Compound	System	Functional	Remark	Result
m-hafnium oxide	Nb_{Hf}-Hᵢ, net spin 1 μB at charge +1 and 0 μB at charge 0, in a metastable form at charge +1	r2SCAN meta-GGA	a lower electronic state was found; the host also self-traps holes; such energies were too low in their lab check	vertical photoluminescence energy for hole capture at charge 0 0.18 eV
monoclinic zirconia	point defect Cᵢ, net spin 1 μB at charge -3 and 0 μB at charge -4, in a metastable form at charge -4	DD-r²SCAN	one charge is never the lowest (negative U); the same atoms are lower as another defect; such values missed their lab check	Eem for electron capture at q = -3 (vertical, if radiative) 0.07 eV; optical ionization energy (vertical) for electron detrapping from charge -4 2.78 eV
4H-silicon carbide	P_{C}-Cᵢ, on the hexagonal site of C, net spin 0 μB at charge +3 and 1 μB at charge +2, in a metastable form at charge +2	r2SCAN meta-GGA	it has rearranged away from the named sites; the pair isn't bound at some charges; such energies were too low in their lab check	Eem for electron capture at q = +3 (vertical, if radiative) 0.80 eV; optical ionization energy (vertical) for electron detrapping from charge +2 2.18 eV; vertical photoluminescence energy for hole capture at charge +2 0.43 eV; Franck-Condon photoionization energy for hole release from charge +3 1.80 eV
periclase (magnesium oxide)	point defect V_{O}, net spin 1 μB at charge +1 and 0 μB at charge 0	HISS	such values missed their lab check	Eem for electron capture at q = +1 (vertical, if radiative) 2.02 eV; optical ionization energy (vertical) for electron detrapping from charge 0 4.59 eV; vertical photoluminescence energy for hole capture at charge 0 3.22 eV; Franck-Condon photoionization energy for hole release from charge +1 5.79 eV